Computed values

With DFT (r2SCAN), we obtain for tetragonal Ga3ZnAuPt(102) (space group P4/nmm, No. 129) a work function of 4.28 eV.
Calculations on monoclinic Be7Mg5As8 (space group C2/m, No. 12) with diffusion Monte Carlo on cohesion (with LDA's fixed nodes, against r²SCAN+rVV10) yield a correction by diffusion Monte Carlo to the cohesive energy of -0.35 eV per atom.
Calculations on tetragonal Cd2Hg (space group I4/mmm, No. 139) with DFT (r2SCAN) yield a shear modulus of 13 GPa and a Young's modulus of 35 GPa.
Calculations on Ge3Se4 (space group P-3) with DFT (r2SCAN) yield a volume of 28.1 Å³ per atom.
With DFT (r2SCAN), we obtain for ScV2Ge (space group P4/mmm) a magnetic moment of 0.00 μB per atom.
Calculations on tetragonal Mn2NaGe2 (space group I4/mmm, No. 139) with DFT (r2SCAN) yield a shear modulus of 31 GPa and a Young's modulus of 78 GPa.
Calculations on tetragonal ordered Rb0.75Li0.25O2(112) (space group I4/mmm, No. 139) with DFT (r2SCAN) yield a surface energy of 0.17 J/m².
With DFT-PBEsol, we obtain for trigonal Ru3Co8Mg (space group P-3m1, No. 164) a bulk modulus of 214 GPa.
Calculations on hexagonal Ga5C4 (space group P63/mmc, No. 194) with DFT (r2SCAN) yield a magnetic moment of 0.00 μB per atom.
With r²SCAN+DMFT at 600 K with a fixed double counting, paramagnetic, we obtain for tetragonal TiSc4N5 (space group I4/mmm, No. 139) a paramagnet's gap by DMFT of 0.0 eV, a mass enhancement by DMFT of 1.12, a largest instantaneous local moment along one axis by DMFT of 1.40 μB and a paramagnet's largest lasting local moment along one axis by DMFT of 0.10 μB.
Calculations on monoclinic Ga2B (space group C2/c, No. 15) with DFT (r2SCAN) yield a density of 5.25 g/cm³, an energy above competing phases of 113 meV/atom, a cohesive energy of 3.84 eV/atom and a states at Fermi level of 0.23 per eV per atom.
Calculations on tetragonal Fe4SrC3 (space group P4/mmm, No. 123) with DFT-PBEsol (remark: the magnetic order is undecided) yield a largest atomic moment of 0.78 μB, a magnetisation of 0.00 T, a size of the spin polarisation at Fermi level of 0.00 % and a lead of parallel spins over the best other order of -1 meV per magnetic atom.